compound & symmetry & system & method & remark & isotropic HFCC for ¹³C [MHz] & ¹³C anisotropic hyperfine parameter b (A∥ = a + 2b) [MHz] & Voronoi spin population of the atom [electrons] \\
\hline
carbon & Fd-3m, No. 227 & nearest-neighbor V_C–Si_C pair, charge 0, spin 1, about D3d symmetry, nucleus: C with 4 C at 1.52 to 1.55 Å, 1.52 Å from the atom with the most spin, mean of 12 alike & DD-PBE0 on HSE06 geometries & - & -2.25 & 1.02 & 0.010 \\
4H-carborundum & - & Pd_Si defect, 4H polytype, charge 0, spin 1, on the hexagonal site of Si, about Cs symmetry, nucleus: C with 4 Si at 1.88 to 1.89 Å, 4.75 Å from the atom with the most spin, mean of 6 alike & PBEsol on HSE06 geometries & the ground state is unsure & 5.50 & 1.08 & 0.020 \\